Compound	System	Method	Remark	Result
O vacancy with 2 N in place of 2 O beside it near the interface of amorphous SiO2 on β-Ga2O3(-201)	at a depth of 1.0 Å inside the β-Ga2O3, measured from interface 1	hybrid DFT (HSE06)	one site in one model; the defect moves or rebonds away from this site; this method missed its lab check	isotropic N-14 hyperfine coupling of the atom with the most spin (charge state +1) 33.0 MHz
N-decorated O vacancy near the interface of amorphous Al2O3 on amorphous InGaZn4O7	0.2 Å deep in a-InGaZn4O7, measured from interface 2	hybrid DFT (HSE06)	one site in one model; this method missed its lab check	isotropic N-14 hyperfine coupling of the atom with the most spin (charge state +2) 32.4 MHz
N-decorated O vacancy near the interface of amorphous SiO2 on amorphous InGaZnO4	1.3 Å deep in a-InGaZnO4, measured from interface 1	hybrid DFT (HSE06)	one site in one model; the passivant doesn't stay bonded at the defect; this method missed its lab check	isotropic N-14 hyperfine coupling of the atom with the most spin (charge state +4) 19.1 MHz
N-decorated O vacancy near the interface of amorphous HfO2 on amorphous InGa3Zn2O8	1.4 Å deep in a-InGa3Zn2O8, measured from interface 1	hybrid DFT (HSE06)	one site in one model; this method missed its lab check	isotropic N-14 hyperfine coupling of the atom with the most spin (charge state +2) 31.8 MHz
Al vacancy near the Si3N4/polar-Al0.25Ga0.75N interfaces	interface 2: N-polar Al0.25Ga0.75N(000-1) against Si3N4, site 1.4 Å into Al0.25Ga0.75N with 4 N neighbours	hybrid DFT (HSE06)	one site in one model; this method missed its lab check	isotropic N-14 hyperfine coupling of the atom with the most spin (charge state +2) 50.3 MHz
V_GaH_3 complex near the Al2O3/GaN(0001) interface	0.8 Å from the Al2O3/Ga-face GaN(0001) interface (interface 1), on the GaN side	hybrid DFT (HSE06)	one site in one model; the defect moves or rebonds away from this site; this method missed its lab check	isotropic N-14 hyperfine coupling of the atom with the most spin (charge state +3) 32.6 MHz
O vacancy with 2 N in place of 2 O beside it near the interface of Al2O3 on cation-terminated In0.5Ga0.5As(001)	depth 0.1 Å in In0.5Ga0.5As from interface 1, upper cation-terminated In0.5Ga0.5As(001)/Al2O3 interface	hybrid DFT (HSE06)	one site in one model; this method missed its lab check	isotropic N-14 hyperfine coupling of the atom with the most spin (charge state +1) 30.5 MHz
O-site N near the a-Al2O3/a-InGa3Zn2O8 interface	distance to interface 1 = 0.7 Å, in a-Al2O3, Al coordination number 3	hybrid DFT (HSE06)	one site in one model; this method missed its lab check	isotropic N-14 hyperfine coupling of the atom with the most spin (charge state +2) 32.0 MHz
Ga vacancy near the interface of SiO2 on polar Al0.25Ga0.75N	depth 5.8 Å into Al0.25Ga0.75N from interface 1 (metal-face Al0.25Ga0.75N(0001)/SiO2 interface), bonded to 4 N	hybrid DFT (HSE06)	one site in one model; the defect moves or rebonds away from this site; this method missed its lab check	isotropic N-14 hyperfine coupling of the atom with the most spin (charge state +2) 69.5 MHz
near-interface V_Ga, fully strained (pseudomorphic) Al0.25Ga0.75N on GaN(0001)	4.2 Å from interface 1 toward the Al0.25Ga0.75N interior, Ga-face ((0001)) GaN abutting Al0.25Ga0.75N, 4 N neighbour shell	hybrid DFT (HSE06)	one site in one model; this method missed its lab check	isotropic N-14 hyperfine coupling of the atom with the most spin (charge state -2) 35.0 MHz
an N dangling bond (backed by three Ga) with added F near the interface of Si3N4 on the polar faces of GaN	1.0 Å into the GaN from interface 2, the N face, (000-1), of GaN against Si3N4	hybrid DFT (HSE06)	one site in one model; the passivant doesn't stay bonded at the defect; the defect moves or rebonds away from this site; its depth differs with its charge; this method missed its lab check	isotropic N-14 hyperfine coupling of the atom with the most spin (charge state -1) 36.1 MHz